First-principles data

Task: estimate the r2SCAN with semicore states result for a Ga atom (bonded to 4 O at 1.81 to 1.94 Å) in non-crystalline Ga-Zn oxide of metal composition Ga:Zn = 1:5 (sample 4, generated by quenching, no defect introduced) (remark: such values missed their lab check; a learned potential made the glass).
Answer: quadrupole coupling C_Q of ⁷¹Ga 23.3 MHz

Task: estimate the r2SCAN-D4/SMD//B3LYP-D4 result for aqueous cleavage of the Ge-O bond in Ge(GeH3)2(OH)-OGeH3 (cluster model of germanium's native oxide) by HCl (1 M pre-complexed etchant, +3 explicit H2O, associative route) (remark: this method missed its lab check).
Answer: Gibbs energy of the reactant complex relative to the separated reactants (25 °C) 6.2 kJ/mol, Gibbs energy of the first transition state relative to the separated reactants (Ge-Cl forms and H transfer, 25 °C) 20.6 kJ/mol, Gibbs energy of the intermediate relative to the separated reactants (adduct, 25 °C) 15.6 kJ/mol and Gibbs energy of the product complex relative to the separated reactants (25 °C) 1.4 kJ/mol

Q: What does rev-vdW-DF2 give for the band of the antisymmetric deformation of CH3 bonded to N (the higher in wavenumber of 2 such; 2 modes per cell) at the reacting site after the step SiMe3* → SiMe2* + Me* (earlier: SiMe3(NMe2) dissociates at its bond to NMe2) on clean (111) surface of iridium (1.0 nm² surface cell) (remark: such values missed their lab check in r2SCAN+rVV10; the product may have lower forms)?
A: The harmonic wavenumber (intensity-weighted mean) is 1420 cm-1.

Task: estimate the HSE06 result for a pair made of a missing Ga atom and Mn on the Ga site in wurtzite GaN (charge 0, spin 5/2, about Cs symmetry, nucleus: Ga with 4 N at 1.93 to 1.95 Å, 3.21 Å from the atom with the most spin, mean of 2 alike) (remark: may be spin-contaminated; the isotropic part lacks core polarization).
Answer: isotropic ⁶⁹Ga hyperfine coupling a 10.7 MHz and axial ⁶⁹Ga hyperfine coupling b (A∥ = a + 2b) 0.81 MHz

Q: What does r2SCAN+rVV10 give for adsorption structure of CF2 on bare, non-hydroxylated α-Al2O3(1-102) (intact molecule, surface coverage 0.82 nm^-2) (remark: at best metastable, as a reacted form is lower in r2SCAN+rVV10; a bond of the surface opens)?
A: The shortest bond from adsorbate C to surface Al is 1.98 Å, the shortest bond from adsorbate C to surface O is 1.42 Å and the largest change in C-F bond length on adsorption is 0.074 Å.

Task: estimate the RPBE result for a pair made of W on the Mo site and C on the S site in molybdenite (MoS2) (space group P63/mmc) (2H polytype, at the measured lattice, charge 0, Cs symmetry, local vibrational mode: the highest of 3, mainly a stretch of W-C).
Answer: harmonic wavenumber 636 cm-1

Task: estimate the HSE06 on r2SCAN geometries result for a Ga atom (bonded to 4 O; 3.84 Å from the defect) at interstitial H (charge +1; as a hydroxyl; nearest metals Ga at 2.3 Å, Ga at 2.4 Å, In at 2.5 Å, Ga at 3.0 Å and In at 3.0 Å) in non-crystalline In-Ga oxide of metal composition In:Ga = 1:2 (remark: such values missed their lab check; a learned potential made the glass).
Answer: quadrupole coupling C_Q of ⁷¹Ga 14.8 MHz

Q: What does r2SCAN on HSE06 geometries give for interstitial Mn in α-Ge (at the measured lattice, charge +2, spin 5/2, about Td symmetry, nucleus: Ge with 4 Ge at 2.44 to 2.45 Å, 5.02 Å from the atom with the most spin, mean of 4 alike)?
A: The net spin on the atom (in its Voronoi cell) is 0.020 electrons.

Task: estimate the PBEsol result for an isolated O atom adsorbed on the bare (101) facet of anatase TiO2 (remark: not checked against measurements).
Answer: adsorption energy from the free atom (negative if bound) -2.848 eV

Q: What does r2SCAN+rVV10 give for a gain peak (mostly the symmetric B-H stretch of BH2 bonded to Ge) in the infrared difference spectrum (after less before, reacting groups only, field normal to the surface, 20 cm-1 line width) of the step BH3(g) → BH2* + H* (at two bonded surface atoms (bare Ge and bare Ge)) on (110)-oriented silicon with hydrogen surface termination outside the reaction site (1.3 nm² surface cell) (remark: the product may have lower forms)?
A: The harmonic wavenumber is 2574 cm-1.

Task: estimate the optB88-vdW//rev-vdW-DF2 result for the surface reaction CCHCHCHC_ads → CHCHCHC_ads + C_ads over Rh(100) (remark: not checked against measurements).
Answer: reaction energy (each species adsorbed separately) -0.25 eV

Q: What does HSE06 on r2SCAN geometries give for an In atom (neighbours O at 2.11, 2.15, 2.17, 2.28 and 2.31 Å; H at 1.77 Å; nearest metal Ga at 3.04 Å; 1.77 Å from the defect) at interstitial H (charge -1; as H on metal; nearest metals In at 1.8 Å, In at 2.1 Å, Ga at 2.7 Å, In at 3.2 Å and Ga at 3.4 Å) in non-crystalline In-Ga oxide of metal composition In:Ga = 1:1 (remark: such values missed their lab check, which had only other elements; a learned potential made the glass; usually not the lowest form at this charge; includes a lasting rearrangement of the glass; the sign means little, as η is near 1)?
A: The quadrupole coupling C_Q of ¹¹⁵In is 271 MHz and the field-gradient asymmetry η is 0.92.

Task: estimate the r2SCAN+rVV10 result for Sn_2 on O-terminated TiN(111), O filling every site of the next N layer (most stable configuration found, no reaction with the surface) (remark: this method missed its lab check; an idealized termination).
Answer: binding energy per atom against isolated adatoms (positive if bound) -0.38 eV, energy to detach one atom as an isolated adatom -0.76 eV and binding energy per atom against free atoms (positive if bound) 2.60 eV

Task: estimate the rev-vdW-DF2 result for the band of the Ga-O stretch of OH bonded to Ga (one mode per cell) at the reacting site after the step Ga-O-H* + HfCl4 → Ga-O-HfCl3* + HCl (earlier: GaMe3 binds at O-H and loses Me as CH4, then H2O replaces the grafted group's Me with OH, releasing CH4 (twice)) on (101) surface of α-cristobalite SiO2 with 4.9 Q³ silanols/nm² (1.6 nm² surface cell) (remark: the product may have lower forms).
Answer: mean length of the stretching bonds 1.806 Å

Q: What does r2SCAN give for an O atom (bonded to 1 In, 1 Ga and 1 Zn; 3.19 Å from the defect) at an O vacancy with one H 2.9 Å away (charge -1; as H on metal; the missing O was bonded to 3 In; the metals nearest to the vacant site are In at 1.9 Å, In at 1.9 Å, In at 2.0 Å, Zn at 2.9 Å and Ga at 3.5 Å) in a-InGaZnO4 cooled at a rate of 3 × 10¹² K/s (remark: such values missed their lab check; a learned potential made the glass; metals trap two of the electrons, and in HSE06 such forms are almost never as stable as charge +1; includes a lasting rearrangement of the glass)?
A: The quadrupole coupling C_Q of ¹⁷O is 4.59 MHz and the field-gradient asymmetry η is 0.28.

Q: What does ωB97M-V/C-PCM//B3LYP-D4 give for the breaking of the Si-Ge bond in a cluster model of SiGe, SiH2(GeH3)-GeH3, on reaction with HF2⁻ in the aqueous phase (4 additional explicit H₂O, etchant at 1 mol L⁻¹, associative reaction path) (remark: this method missed its lab check; in ωB97M-V/SMD it lies below a neighboring minimum, so is no barrier from that side)?
A: The Gibbs energy of the fourth transition state relative to the separated reactants (H transfer, 25 °C) is 59.5 kJ/mol.

Task: estimate the r2SCAN+rVV10 result for the WN(0001)/w-ZnO(0001)/WN(0001) junction in short circuit with N termination of both electrodes (8 cation planes thick, NiAs-type WN strained to fit the film, abrupt single-domain model, at the interface that the polarization points away from) (remark: not checked against measurements; an electrode reconstructed).
Answer: areal density of contacts from the film's Zn to the electrode's N 3.7 per nm², shortest length of contacts from the film's Zn to the electrode's N 2.08 Å, mean length of contacts from the film's Zn to the electrode's N 2.08 Å, areal density of contacts from the film's O to the electrode's W 11.1 per nm², shortest length of contacts from the film's O to the electrode's W 2.12 Å and mean length of contacts from the film's O to the electrode's W 2.13 Å

Task: estimate the binary-encounter-Bethe (BEB) theory on G0W0 levels//ωB97X-D3(BJ) result for gaseous P(iPr)3 (name: triisopropylphosphine) (remark: not checked against measurements).
Answer: electron-impact ionization rate coefficient (Maxwellian electrons, kT = 2 eV) 9.6e-16 m³/s, electron-impact ionization rate coefficient (Maxwellian electrons, kT = 3 eV) 7e-15 m³/s, electron-impact ionization rate coefficient (Maxwellian electrons, kT = 5 eV) 4.4e-14 m³/s and electron-impact ionization rate coefficient (Maxwellian electrons, kT = 10 eV) 2.2e-13 m³/s

Q: What does r2SCAN give for the polar Pca2₁ phase of ZrO2 with 6.25 cat.% Er and compensating vacancies on 1.56% of O sites (biaxially strained (0%) (111) film, single Zr30Er2O63 SQS, coherent polarization reversal, O-crossing path through Pbcm (cation planes traversed)) (remark: the same calculation in r2SCAN+rVV10 missed its lab check; real films switch at far lower fields)?
A: The intrinsic coercive field from the path's steepest slope (forward) is 16.5 MV/cm and the intrinsic coercive field from the path's steepest slope (backward) is 15.3 MV/cm.

Q: What does r2SCAN give for an O atom (bonded to 2 Ga and 1 Zn; 3.89 Å from the defect) at interstitial H (charge -1; as a hydroxyl; nearest metals Ga at 2.4 Å, Ga at 2.5 Å, Ga at 2.5 Å, Ga at 2.6 Å and Zn at 2.6 Å) in non-crystalline Ga-Zn oxide of metal composition Ga:Zn = 5:1 (remark: such values missed their lab check; a learned potential made the glass; metals trap two of the electrons; includes a lasting rearrangement of the glass)?
A: The quadrupole coupling C_Q of ¹⁷O is 5.89 MHz and the field-gradient asymmetry η is 0.72.

Task: estimate the rev-vdW-DF2//r2SCAN+rVV10 result for the reaction Mn(OiPr)* + Cl* + iPrOH(g) → Mn(OiPr)2* + HCl(g) at a top Mn atom (originally bonded to 5 Cl) on MnCl2(10-14) (1.58 nm² supercell) (remark: not checked against measurements).
Answer: reaction energy of the ligand's uptake 0.47 eV

Q: What does r2SCAN give for an In atom (with a share of the trapped electrons; neighbours O at 2.11, 2.18, 2.21 and 2.37 Å; nearest metal In at 2.88 Å; 5.15 Å from the defect) at interstitial H (charge -1; as a hydroxyl; nearest metals Zn at 2.4 Å, Zn at 2.6 Å, Ga at 2.7 Å, In at 2.7 Å and In at 3.0 Å) in a-InGaZnO (In:Ga:Zn = 3:2:1) (remark: a learned potential made the glass; metals trap two of the electrons, and in HSE06 such forms are almost never as stable as charge +1; includes a lasting rearrangement of the glass)?
A: The gain of s electrons in the atom's sphere (relative to the same atom without the defect) is 0.09.

Q: What does r2SCAN+rVV10 give for the reaction Si-N + CH3OH → Si-OCH3 + H-N of one molecule with one Si-N bond in amorphous Si2N2O (at one 1.75 Å bond picked as typical, with the attacked Si bonded to 1 O and 3 N, and the leaving N to 3 Si at angles of 87° and 134° to the bond) (remark: barely checked against measurements; a learned potential made the glass; other bonds change too; probably about 0.2 eV too low, to judge by coupled cluster on molecules; includes the molecule's move from another atom, where it may react more easily; the attacked bond doesn't fully break)?
A: The activation barrier (from the molecule's lowest state beside the bond) is 3.52 eV.

Q: What does RPBE//rev-vdW-DF2 give for the reaction Ru(C2H5)Cp(CO)2* → RuCp(CO)2* + C2H5* on Ru(10-15) precovered with 1.8 (Cp) per nm² (supercell area of 1.69 nm²) (remark: the barrier may be far too high, as the path may not begin at the reactant's lowest pose; it binds differently on the clean surface)?
A: The energy of the transition state less that on the clean surface, both relative to the gas is 0.47 eV.

Task: estimate the PBEsol result for the band of the wag of SiH2 bonded to two Si (mixed with the twist of SiH2 bonded to two Si; rock of SiH3 bonded to Si; one mode per cell) at the reacting site after the step Si2H6(g) → Si2H5* + H* (at the two atoms of one dimer (bare Si and bare Si)) on 2×1 reconstruction of clean Si0.5Ge0.5(001) (2.5 nm² surface cell) (remark: not checked against measurements; the product may have lower forms).
Answer: infrared intensity (per cell, field normal to the surface) 2.0 km/mol

Task: estimate the optB88-vdW//rev-vdW-DF2 result for the Langmuir–Hinshelwood step NH3* + Br* → NH2* + HBr* on the (321) surface of Mo precovered with 6.3 Br per nm² (supercell area of 1.11 nm²) (remark: the same calculation in rev-vdW-DF2 missed its lab check on clean surfaces' barriers; it binds differently on the clean surface; the clean surface's value is doubtful).
Answer: energy of the transition state less that on the clean surface, both relative to the gas 1.19 eV

Q: What does CCSD(T)//ωB97X-D3(BJ) give for the capture of a free electron by vapor-phase ZrCl4(NH3) with dissociation to ZrCl4⁻ + NH3 (remark: not checked against measurements)?
A: The thermochemical threshold energy at 0 K is -0.63 eV.

Q: What does r2SCAN give for interstitial H near the interface of SiO2 on 4H-SiC(11-20) (1.5 Å into the 4H-SiC from interface 1, bonded to 1 C + 1 Si at charge +1, bonded to 2 Si at charge -1) (remark: one site in one model; the same calculation in HSE06 missed its lab check)?
A: The effective correlation energy U (charge 0) is -0.17 eV.

Task: estimate the PW6B95-D3(BJ)//ωB97X-D3(BJ) result for the gas-phase ligand exchange Pt(CH3)3Cp + Al(CH3)3 → Pt(CH3)4 + Al(CH3)2Cp (remark: not checked against measurements).
Answer: reaction enthalpy at 298 K 118.9 kJ/mol

Q: What does LAK on r2SCAN geometries give for a Zn atom (bonded to 4 O at 1.89 to 2.06 Å) in a-InGaZnO (In:Ga:Zn = 1:3:6) (sample 6, generated by quenching, no defect introduced) (remark: such values missed their lab check; a learned potential made the glass)?
A: The quadrupole coupling C_Q of ⁶⁷Zn is 31.0 MHz.

Q: What does harmonic transition-state theory on r2SCAN+rVV10//rev-vdW-DF2 give for the reaction SiHCl3* → SiCl3* + H* on Si-terminated CoSi2(111) precovered with 1.3 iPr-amd per nm² (1.49 nm² cell, iPr-amd: N,N'-diisopropylacetamidinate) (remark: the same calculation in rev-vdW-DF2 missed its lab check on clean surfaces' barriers; may be too fast, as any rise to the separated fragments isn't counted)?
A: The log10 of the forward rate constant in s⁻¹ (200 °C) is 5.6, the log10 of the forward rate constant in s⁻¹ (300 °C) is 6.9, the log10 of the forward rate constant in s⁻¹ (400 °C) is 7.8 and the log10 of the reaction probability per collision from the gas (300 °C, if the layer doesn't block it) is -5.9.

Q: What does PBEsol ΔSCF on HSE06 geometries give for an O atom (bonded to 1 H at 1.00 Å, 1 Ga at 1.90 Å and 1 Zn at 1.95 Å; bonded to the added H; 1.5 Å into the amorphous InGaZnO4 from the interface) at an O vacancy with added 2 H (charge +2; 1.7 Å into the amorphous InGaZnO4 from the interface) in a stack of amorphous Al2O3 on amorphous InGaZnO4 (remark: atoms' shifts narrowly missed their lab check; one small model of the interface)?
A: The core-level O 1s binding-energy shift (relative to the same atom without the defect) is 2.45 eV, the initial-state part of the O 1s shift (relative to the same atom without the defect) is 1.89 eV and the final-state (screening) part of the O 1s shift (relative to the same atom without the defect) is 0.56 eV.